First-principles data

rev-vdW-DF2 gives the reaction Zr(CH3O)(MeCp)(CH3)* → Zr(MeCp)(CH3)* + CH3O* on Al-terminated D023-ZrAl3(110) a breaking Zr-O bond distance at the TS of 3.20 Å, a modulus of the imaginary harmonic frequency of the transition structure on a rigid slab of 146 cm⁻¹, a net Bader charge of the adsorbate at the transition state of -0.78 e and a ZPE correction to the forward barrier of -0.04 eV.